| Crystal | Space group | Functional | Remark | Heat of formation [eV/atom] |
|---|---|---|---|---|
| tetragonal Ni2 Pd1 Pt1 Si2 | P4mm, no. 99 | rMS-RPBEl | - | -0.67 |
| TiAg2 | Cmcm | LDA | not the ground state; doubtful: it includes the strain energy of another functional's geometry | -0.01 |
| monoclinic Ba1 Mg1 O3 Pt1 | C2/m, no. 12 | MACE-MPA-0 (machine-learned potential) | - | -1.84 |
| Ag2BaSrSb2 | P-4m2 | LDA | - | -0.48 |
| CaPtGaAl2 | I4mm | MS2 | - | -0.70 |
| tetragonal C2 Hf1 Ti1 | P4/mmm, no. 123 | LDA | - | -0.96 |
| tetragonal Ag1 Al3 As2 Se2 | P-4m2, no. 115 | LDA | - | -0.50 |
| cubic Ba1 Na1 O6 Sc1 W1 | F-43m, no. 216 | vdW-DF2 | - | -3.08 |